| Crystal | Case | Functional | Remark | Segregation energy from the sixth atomic layer to the top atomic layer (negative if favourable) [eV] | Segregation energy from the sixth atomic layer to the second atomic layer (negative if favourable) [eV] | Segregation energy from the sixth atomic layer to the third atomic layer (negative if favourable) [eV] | Segregation energy from the sixth atomic layer to the fourth atomic layer (negative if favourable) [eV] |
|---|---|---|---|---|---|---|---|
| clean InN(10-10) | neutral Ge atom on In's site, 1.61 nm² cell | RPBE//r²SCAN+rVV10 | r2SCAN+rVV10 missed its lab check | -0.09 | -0.65 | 0.01 | -0.13 |
| unpassivated clean InAs(110) surface | neutral Al atom on In's site, slab model with a 1.57 nm² lateral cell | HSE06-D3(BJ)//r²SCAN+rVV10 | r2SCAN+rVV10 missed its lab check | 0.29 | -0.03 | -0.01 | -0.01 |